Computed values

In experiments on CdS (P63mc), the electron affinity is 4.5 eV (approximate value). We ran HSE06@PBE on wurtzite CdS(10-10) surface (film thickness 14.3 Å) and found that its electron affinity is 4.29 eV. When an isolated sheet of PdPtSe2S2 is calculated with HSE06@PBE, the electron affinity is 3.92 eV. We ran PBEsol on the (010) surface of Ba2LaTaO6 (C2/m) (12.1 Å film) and found that its electron affinity is 2.42 eV. When an isolated sheet of PbS is calculated with r2SCAN, the electron affinity is 2.53 eV. In experiments on HfO2 (phase not stated), the electron affinity is 2.7 eV. We ran HSE06@PBE on the (001) surface of monoclinic HfO2 (P21/c) (10.3 Å film) and found that its electron affinity is 2.76 eV. We ran r2SCAN+rVV10 on an isolated sheet of monoclinic HfSSe (P21/m) (2 ML) and found that its electron affinity is 5.11 eV. When rhombohedral InAlO3(11-20) surface (R3c) (film thickness 10.3 Å) is calculated with PBEsol, the electron affinity is 4.80 eV. We ran PBEsol on the (11-20) surface of Al2PAs (P3m1) (5.9 Å film) and found that its electron affinity is 4.53 eV.